- near-interface O vacancy at Al2O3 on cation-terminated In0.5Ga0.5As(001), 0.0 Å into the amorphous Al2O3 from interface 2, the lower cation-terminated (001) face of In0.5Ga0.5As against Al2O3, at a site bonded to 1 Al + 1 Ga + 1 In: hybrid DFT (HSE06) (remark: one site in one model; one charge is only metastable; not converged with the cell's size; a lower structure may be missing; this method missed its lab check) (+2/0) charge transition level above the VBM of In0.5Ga0.5As 0.98 eV, trap depth below the In0.5Ga0.5As conduction band edge, +2/0 transition -0.46 eV, (+2/0) charge transition level above the a-Al2O3 VBM 2.91 eV, (+2/0) charge transition level below the CBM of amorphous Al2O3 2.53 eV